| crystal | case | method | remark | mean ICOHP of the intact back bonds to Ir before the modification (surface Ir bonded to 1 F of the added atoms) [eV] | mean ICOHP of the intact back bonds to Ir after the modification (surface Ir bonded to 1 F of the added atoms) [eV] |
|---|---|---|---|---|---|
| F/Ir(100) with 13.6 F atoms nm⁻² adsorbed on the originally clean surface | 1.18 nm² cell | r2SCAN+rVV10 | from a provisional projection | -1.62 | -1.52 |